[DFT-PBEsol] anatase-type TiO2, (100) film at -3% biaxial strain, space group Imma, the ideal anatase cell's axes, single domain at 0 K and fixed strain (remark: the same calculation in r2SCAN+rVV10 missed its lab check; its symmetry isn't settled): permittivity between fields of ±1 MV/cm (normal to the film) = 113, polarization induced by 1 MV/cm (normal to the film) = 9.89 μC/cm², energy density stored at 1 MV/cm (normal to the film) = 4.74 J/cm³
[r2SCAN+rVV10 with PBEsol's Born charges and ε∞] rutile TiO2 with 1 Sr for Ti and 1 O vacancy in 8 formula units, lowest arrangement found, stress-free, space group Cm, the ideal rutile cell's axes a ≤ b, single domain at 0 K and fixed strain (remark: this method missed its lab check; undoped rutile TiO2 comes out much too soft): permittivity between fields of ±1 MV/cm (along b) = 27.9, polarization induced by 1 MV/cm (along b, in the stiffer sense) = 2.35 μC/cm², energy density stored at 1 MV/cm (along b, in the stiffer sense) = 1.17 J/cm³, polarization induced by 1 MV/cm (along b, in the softer sense) = 2.40 μC/cm², energy density stored at 1 MV/cm (along b, in the softer sense) = 1.20 J/cm³
[DFT (LDA)] Al-doped rutile TiO2 with 2 Al replacing Ti and 1 O vacancy per 16 formula units, lowest arrangement found, (101) film strained 50% of the way to the lattice of MoO2, space group P1, the ideal rutile cell's axes, single domain at 0 K and fixed strain (remark: the same calculation in r2SCAN+rVV10 missed its lab check; the rutile cell can't hold a distortion that may lower it; for one orientation of the dopants; seems to include a switch that may be irreversible; the cell is polar, so this may be a frozen ferroelectric's response; undoped rutile TiO2 comes out much too soft): permittivity between fields of ±1 MV/cm (normal to the film) = 207, polarization induced by 1 MV/cm (normal to the film, in the stiffer sense) = 10.32 μC/cm², energy density stored at 1 MV/cm (normal to the film, in the stiffer sense) = 4.52 J/cm³
[r2SCAN+rVV10 with PBEsol's Born charges and ε∞] rutile TiO2 with 2 La for Ti and 1 O vacancy in 8 formula units, lowest arrangement found, (001) film at 0% biaxial strain, space group P1, the ideal rutile cell's axes a ≤ b, single domain at 0 K and fixed strain (remark: this method missed its lab check; the rutile cell is partly reconstructed; undoped rutile TiO2 comes out much too soft): permittivity between fields of ±1 MV/cm (normal to the film) = 24.9, polarization induced by 1 MV/cm (normal to the film, in the stiffer sense) = 2.11 μC/cm², energy density stored at 1 MV/cm (normal to the film, in the stiffer sense) = 1.05 J/cm³
[DFT (LDA)] perovskite NaTaO3, (001) film at -2% biaxial strain, space group Pnma, pseudocubic axes a ≤ b, single domain at 0 K and fixed strain (remark: the same calculation in r2SCAN+rVV10 missed its lab check; the soft mode is very sensitive to the pseudopotentials): permittivity between fields of ±1 MV/cm (normal to the film) = 185, polarization induced by 1 MV/cm (normal to the film) = 16.27 μC/cm², energy density stored at 1 MV/cm (normal to the film) = 5.92 J/cm³
[DFT (LDA)] perovskite BaTiO3 with 1 Ti replaced by Ga and 1 O by F in a supercell of 8 formula units, lowest arrangement found, stress-free, space group Cm, pseudocubic axes a ≤ b ≤ c, single domain at 0 K and fixed strain (remark: the same calculation in r2SCAN+rVV10 missed its lab check; seems to include a switch that may be irreversible; the cell is polar, so this may be a frozen ferroelectric's response): permittivity between fields of ±1 MV/cm (along b) = 157, polarization induced by 1 MV/cm (along b, in the stiffer sense) = 9.90 μC/cm², energy density stored at 1 MV/cm (along b, in the stiffer sense) = 3.64 J/cm³, polarization induced by 1 MV/cm (along b, in the softer sense) = 17.71 μC/cm², energy density stored at 1 MV/cm (along b, in the softer sense) = 3.76 J/cm³
[DFT-PBEsol] perovskite (SrTiO3)_4 containing 1 substitutional Ba at Sr positions, (001) film at -2% biaxial strain, space group Cmm2, pseudocubic axes a ≤ b, single domain at 0 K and fixed strain (remark: the same calculation in r2SCAN+rVV10 missed its lab check; for one orientation of the dopants; the cell is polar, so this may be a frozen ferroelectric's response; omits the quantum motion that keeps real SrTiO3 non-polar): permittivity between fields of ±1 MV/cm (normal to the film) = 51.3, polarization induced by 1 MV/cm (normal to the film, in the stiffer sense) = 4.38 μC/cm², energy density stored at 1 MV/cm (normal to the film, in the stiffer sense) = 2.21 J/cm³
[DFT (LDA)] Hf-substituted anatase TiO2 (1 Hf on Ti sites per 8 formula units), (101) film at -2% biaxial strain, space group Cm, the ideal anatase cell's axes, single domain at 0 K and fixed strain (remark: the same calculation in r2SCAN+rVV10 missed its lab check): permittivity between fields of ±1 MV/cm (normal to the film) = 61.5, polarization induced by 1 MV/cm (normal to the film, in the stiffer sense) = 5.03 μC/cm², energy density stored at 1 MV/cm (normal to the film, in the stiffer sense) = 2.46 J/cm³
[DFT-PBEsol] Te-substituted anatase TiO2 (3 Te on Ti sites per 8 formula units), one quasi-random cell, stress-free, space group P1, the ideal anatase cell's axes a ≤ b, single domain at 0 K and fixed strain (remark: the same calculation in r2SCAN+rVV10 missed its lab check; the anatase cell is partly reconstructed; the cell is polar, so this may be a frozen ferroelectric's response): permittivity between fields of ±1 MV/cm (along c) = 47.9, polarization induced by 1 MV/cm (along c, in the stiffer sense) = 4.12 μC/cm², energy density stored at 1 MV/cm (along c, in the stiffer sense) = 2.04 J/cm³, polarization induced by 1 MV/cm (along c, in the softer sense) = 4.18 μC/cm², energy density stored at 1 MV/cm (along c, in the softer sense) = 2.10 J/cm³
[DFT (LDA)] perovskite CaTiO3, stress-free, space group Pnma, pseudocubic axes a ≤ b ≤ c, single domain at 0 K and fixed strain (remark: the same calculation in r2SCAN+rVV10 missed its lab check; the soft mode is very sensitive to the pseudopotentials; r2SCAN+rVV10 overestimates undoped CaTiO3's permittivity): permittivity between fields of ±1 MV/cm (along c) = 149, polarization induced by 1 MV/cm (along c) = 13.07 μC/cm², energy density stored at 1 MV/cm (along c) = 5.55 J/cm³
[r2SCAN+rVV10 with PBEsol's Born charges and ε∞] rutile TiO2 with 3 Ga for Ti and 1 interstitial Ga in 16 formula units, lowest arrangement found, stress-free, space group P1, the ideal rutile cell's axes a ≤ b, single domain at 0 K and fixed strain (remark: this method missed its lab check; the rutile cell can't hold a distortion that may lower it; undoped rutile TiO2 comes out much too soft): permittivity between fields of ±1 MV/cm (along c) = 52.3, polarization induced by 1 MV/cm (along c, in the stiffer sense) = 4.50 μC/cm², energy density stored at 1 MV/cm (along c, in the stiffer sense) = 2.24 J/cm³, polarization induced by 1 MV/cm (along c, in the softer sense) = 4.59 μC/cm², energy density stored at 1 MV/cm (along c, in the softer sense) = 2.30 J/cm³
[DFT-PBEsol] defective SrTiO3 in the perovskite structure with 1 O vacancy and 2 Ti-site Ga per 8 f.u., lowest arrangement found, stress-free, space group Pm, pseudocubic axes a ≤ b ≤ c, single domain at 0 K and fixed strain (remark: the same calculation in r2SCAN+rVV10 missed its lab check; the cell is polar, so this may be a frozen ferroelectric's response; its symmetry isn't settled; omits the quantum motion that keeps real SrTiO3 non-polar): permittivity between fields of ±1 MV/cm (along c) = 183, polarization induced by 1 MV/cm (along c) = 16.11 μC/cm², energy density stored at 1 MV/cm (along c) = 4.44 J/cm³
[r2SCAN+rVV10 with PBEsol's Born charges and ε∞] rutile TiO2 with 1 Ti replaced by Zr in a supercell of 8 formula units, (001) film at 0% biaxial strain, space group C2/m, the ideal rutile cell's axes a ≤ b, single domain at 0 K and fixed strain (remark: this method missed its lab check; undoped rutile TiO2 comes out much too soft): permittivity between fields of ±1 MV/cm (normal to the film) = 213, polarization induced by 1 MV/cm (normal to the film) = 18.73 μC/cm², energy density stored at 1 MV/cm (normal to the film) = 8.71 J/cm³
[DFT (LDA)] TiO2 in the rutile structure with 4 Ta in place of Ti and 1 vacant Ti site for every 16 formula units, lowest arrangement found, stress-free, space group F222, the ideal rutile cell's axes a ≤ b, single domain at 0 K and fixed strain (remark: the same calculation in r2SCAN+rVV10 missed its lab check; the rutile cell can't hold a distortion that may lower it; functionals disagree on whether it's polar; undoped rutile TiO2 comes out much too soft): permittivity between fields of ±1 MV/cm (along c) = 144, polarization induced by 1 MV/cm (along c) = 12.69 μC/cm², energy density stored at 1 MV/cm (along c) = 6.03 J/cm³
[DFT (LDA)] (K, Ta) co-doped Ruddlesden-Popper Sr2TiO4 (1 K on Sr sites and 1 Ta on Ti sites per 4 formula units), lowest arrangement found, stress-free, space group Pmm2, the ideal Ruddlesden-Popper cell's axes a ≤ b, single domain at 0 K and fixed strain (remark: the same calculation in r2SCAN+rVV10 missed its lab check): permittivity between fields of ±1 MV/cm (along b) = 78.4, polarization induced by 1 MV/cm (along b) = 6.86 μC/cm², energy density stored at 1 MV/cm (along b) = 3.22 J/cm³
[DFT (LDA)] perovskite CaTiO3:Y,Nb (1 Y_Ti + 1 Nb_Ti per 8 f.u.), lowest arrangement found, stress-free, space group P1, pseudocubic axes a ≤ b ≤ c, single domain at 0 K and fixed strain (remark: the same calculation in r2SCAN+rVV10 missed its lab check; the cell is polar, so this may be a frozen ferroelectric's response; r2SCAN+rVV10 overestimates undoped CaTiO3's permittivity): permittivity between fields of ±1 MV/cm (along a) = 128, polarization induced by 1 MV/cm (along a, in the stiffer sense) = 7.60 μC/cm², energy density stored at 1 MV/cm (along a, in the stiffer sense) = 3.36 J/cm³, polarization induced by 1 MV/cm (along a, in the softer sense) = 14.96 μC/cm², energy density stored at 1 MV/cm (along a, in the softer sense) = 8.17 J/cm³
[r2SCAN+rVV10 with PBEsol's Born charges and ε∞] Y-doped rutile TiO2 with 2 Y replacing Ti and 2 interstitial Li per 8 formula units, lowest arrangement found, stress-free, space group Ima2, the ideal rutile cell's axes a ≤ b, single domain at 0 K and fixed strain (remark: this method missed its lab check; functionals disagree on how polar it is; the cell is polar, so this may be a frozen ferroelectric's response; undoped rutile TiO2 comes out much too soft): permittivity between fields of ±1 MV/cm (along c) = 41.8, polarization induced by 1 MV/cm (along c, in the stiffer sense) = 3.40 μC/cm², energy density stored at 1 MV/cm (along c, in the stiffer sense) = 1.67 J/cm³, polarization induced by 1 MV/cm (along c, in the softer sense) = 3.84 μC/cm², energy density stored at 1 MV/cm (along c, in the softer sense) = 1.98 J/cm³
[DFT (LDA)] anatase TiO2:Ga,Mo (2 Ga and 1 Mo at Ti sites, 16-formula-unit cell), lowest arrangement found, stress-free, space group P-4m2, the ideal anatase cell's axes a ≤ b, single domain at 0 K and fixed strain (remark: the same calculation in r2SCAN+rVV10 missed its lab check): permittivity between fields of ±1 MV/cm (along b) = 43.1, polarization induced by 1 MV/cm (along b) = 3.72 μC/cm², energy density stored at 1 MV/cm (along b) = 1.86 J/cm³
[r2SCAN+rVV10 with PBEsol's Born charges and ε∞] KNbO3 with the perovskite structure, stress-free, space group R3m, pseudocubic axes a ≤ b ≤ c, single domain at 0 K and fixed strain (remark: this method missed its lab check; the cell is polar, so this may be a frozen ferroelectric's response; one mode may be slightly unstable): permittivity between fields of ±1 MV/cm (along c) = 44.7, polarization induced by 1 MV/cm (along c, in the stiffer sense) = 3.20 μC/cm², energy density stored at 1 MV/cm (along c, in the stiffer sense) = 1.53 J/cm³, polarization induced by 1 MV/cm (along c, in the softer sense) = 4.55 μC/cm², energy density stored at 1 MV/cm (along c, in the softer sense) = 2.45 J/cm³
[DFT-PBEsol] rutile-phase TiO2 containing 1 Ga and 1 P in place of Ti atoms per 8 formula units, lowest arrangement found, stress-free, space group P1, the ideal rutile cell's axes a ≤ b, single domain at 0 K and fixed strain (remark: the same calculation in r2SCAN+rVV10 missed its lab check; functionals give different space groups; seems to include a switch that may be irreversible; the cell is polar, so this may be a frozen ferroelectric's response; undoped rutile TiO2 comes out much too soft): permittivity between fields of ±1 MV/cm (along b) = 102, polarization induced by 1 MV/cm (along b, in the stiffer sense) = 7.14 μC/cm², energy density stored at 1 MV/cm (along b, in the stiffer sense) = 3.45 J/cm³, polarization induced by 1 MV/cm (along b, in the softer sense) = 10.72 μC/cm², energy density stored at 1 MV/cm (along b, in the softer sense) = 4.00 J/cm³
[r2SCAN+rVV10 with PBEsol's Born charges and ε∞] perovskite SrTiO3 with 6 Sr replaced by La and 6 Ti by Al in a supercell of 8 formula units, one quasi-random cell, stress-free, space group Ama2, pseudocubic axes a ≤ b ≤ c, single domain at 0 K and fixed strain (remark: not checked against measurements; omits the quantum motion that keeps real SrTiO3 non-polar): permittivity between fields of ±1 MV/cm (along a) = 34.4, polarization induced by 1 MV/cm (along a) = 2.96 μC/cm², energy density stored at 1 MV/cm (along a) = 1.48 J/cm³
[DFT (LDA)] RP-structured Ca3Zr2O7, (001) film at +2% biaxial strain, space group Cmc21, the ideal Ruddlesden-Popper cell's axes a ≤ b, single domain at 0 K and fixed strain (remark: not checked against measurements): permittivity between fields of ±1 MV/cm (normal to the film) = 20.7, polarization induced by 1 MV/cm (normal to the film) = 1.75 μC/cm², energy density stored at 1 MV/cm (normal to the film) = 0.87 J/cm³
[DFT (LDA)] RP-structured Sr4Ti3O10, (001) film clamped to the lattice of SrMoO3, space group Aea2, the ideal Ruddlesden-Popper cell's axes a ≤ b, single domain at 0 K and fixed strain (remark: the same calculation in r2SCAN+rVV10 missed its lab check; the cell is polar, so this may be a frozen ferroelectric's response): permittivity between fields of ±1 MV/cm (normal to the film) = 29.1, polarization induced by 1 MV/cm (normal to the film) = 2.49 μC/cm², energy density stored at 1 MV/cm (normal to the film) = 1.24 J/cm³
[DFT (LDA)] Al-doped rutile TiO2 with 2 Al replacing Ti and 1 O vacancy per 16 formula units, lowest arrangement found, (101) film at +1% biaxial strain, space group P1, the ideal rutile cell's axes, single domain at 0 K and fixed strain (remark: the same calculation in r2SCAN+rVV10 missed its lab check; the rutile cell can't hold a distortion that may lower it; for one orientation of the dopants; the cell is polar, so this may be a frozen ferroelectric's response; undoped rutile TiO2 comes out much too soft): permittivity between fields of ±1 MV/cm (normal to the film) = 192, polarization induced by 1 MV/cm (normal to the film, in the stiffer sense) = 14.95 μC/cm², energy density stored at 1 MV/cm (normal to the film, in the stiffer sense) = 5.53 J/cm³
[DFT-PBEsol] rutile-phase TiO2 containing 1 Ba and 2 Ta in place of Ti atoms per 8 formula units, lowest arrangement found, stress-free, space group Cm, the ideal rutile cell's axes a ≤ b, single domain at 0 K and fixed strain (remark: the same calculation in r2SCAN+rVV10 missed its lab check; the rutile cell is probably only metastable; the rutile cell is partly reconstructed; undoped rutile TiO2 comes out much too soft): permittivity between fields of ±1 MV/cm (along c) = 27.9, polarization induced by 1 MV/cm (along c, in the stiffer sense) = 2.35 μC/cm², energy density stored at 1 MV/cm (along c, in the stiffer sense) = 1.17 J/cm³, polarization induced by 1 MV/cm (along c, in the softer sense) = 2.41 μC/cm², energy density stored at 1 MV/cm (along c, in the softer sense) = 1.21 J/cm³
[DFT (LDA)] YScO3 with the perovskite structure, stress-free, space group Pnma, pseudocubic axes a ≤ b ≤ c, single domain at 0 K and fixed strain (remark: not checked against measurements): permittivity between fields of ±1 MV/cm (along c) = 30.8, polarization induced by 1 MV/cm (along c) = 2.64 μC/cm², energy density stored at 1 MV/cm (along c) = 1.32 J/cm³
[r2SCAN+rVV10 with PBEsol's Born charges and ε∞] rock-salt CaO, stress-free, space group Fm-3m, pseudocubic axes a ≤ b ≤ c, single domain at 0 K and fixed strain (remark: not checked against measurements): permittivity between fields of ±1 MV/cm (along c) = 14.2, polarization induced by 1 MV/cm (along c) = 1.17 μC/cm², energy density stored at 1 MV/cm (along c) = 0.59 J/cm³
[DFT-PBEsol] rutile TiO2 with 2 Sc for Ti and 1 O vacancy in 8 formula units, lowest arrangement found, (101) film clamped to the lattice of RuO2, space group P1, the ideal rutile cell's axes, single domain at 0 K and fixed strain (remark: the same calculation in r2SCAN+rVV10 missed its lab check; undoped rutile TiO2 comes out much too soft): permittivity between fields of ±1 MV/cm (normal to the film) = 44.9, polarization induced by 1 MV/cm (normal to the film, in the stiffer sense) = 3.81 μC/cm², energy density stored at 1 MV/cm (normal to the film, in the stiffer sense) = 1.88 J/cm³
[r2SCAN+rVV10 with PBEsol's Born charges and ε∞] perovskite SrTiO3 with 1 Ti replaced by Nb and 1 O by N in a supercell of 8 formula units, lowest arrangement found, stress-free, space group P1, pseudocubic axes a ≤ b ≤ c, single domain at 0 K and fixed strain (remark: this method missed its lab check; seems to include a switch that may be irreversible; the cell is polar, so this may be a frozen ferroelectric's response; omits the quantum motion that keeps real SrTiO3 non-polar): permittivity between fields of ±1 MV/cm (along b) = 208, polarization induced by 1 MV/cm (along b, in the stiffer sense) = 12.34 μC/cm², energy density stored at 1 MV/cm (along b, in the stiffer sense) = 4.44 J/cm³, polarization induced by 1 MV/cm (along b, in the softer sense) = 24.31 μC/cm², energy density stored at 1 MV/cm (along b, in the softer sense) = 3.96 J/cm³
[r2SCAN+rVV10 with PBEsol's Born charges and ε∞] rutile TiO2 with 1 Er for Ti and 1 F for O in 8 formula units, lowest arrangement found, stress-free, space group Cm, the ideal rutile cell's axes a ≤ b, single domain at 0 K and fixed strain (remark: this method missed its lab check; seems to include a switch that may be irreversible; the cell is polar, so this may be a frozen ferroelectric's response; undoped rutile TiO2 comes out much too soft): permittivity between fields of ±1 MV/cm (along b) = 140, polarization induced by 1 MV/cm (along b, in the stiffer sense) = 7.36 μC/cm², energy density stored at 1 MV/cm (along b, in the stiffer sense) = 3.63 J/cm³, polarization induced by 1 MV/cm (along b, in the softer sense) = 17.33 μC/cm², energy density stored at 1 MV/cm (along b, in the softer sense) = 4.55 J/cm³
[DFT-PBEsol] BaZrO3 with the perovskite structure, stress-free, space group I4/mcm, pseudocubic axes a ≤ b ≤ c, single domain at 0 K and fixed strain (remark: not checked against measurements; its symmetry isn't settled): permittivity between fields of ±1 MV/cm (along a) = 57.2, polarization induced by 1 MV/cm (along a) = 4.97 μC/cm², energy density stored at 1 MV/cm (along a) = 2.47 J/cm³
[DFT-PBEsol] TiO2 in its rutile form, (111) film strained 25% of the way to the lattice of IrO2, space group C2/m, the ideal rutile cell's axes a ≤ b, single domain at 0 K and fixed strain (remark: the same calculation in r2SCAN+rVV10 missed its lab check; its symmetry isn't settled; undoped rutile TiO2 comes out much too soft): permittivity between fields of ±1 MV/cm (normal to the film) = 342, polarization induced by 1 MV/cm (normal to the film) = 30.20 μC/cm², energy density stored at 1 MV/cm (normal to the film) = 11.77 J/cm³